Computed values

Crystal & Symmetry & Theory & Remark & Enthalpy of mixing ΔH$_{mix}$ from the P$\bar{4}$3m end members H$_{4}$NF and H$_{4}$PF [meV atom⁻¹] \\
\hline
cubic H$_{8}$PNF$_{2}$ & F$\bar{4}$3m & r2SCANh & doubtful: it includes the strain energy of another functional's geometry & 32.03 \\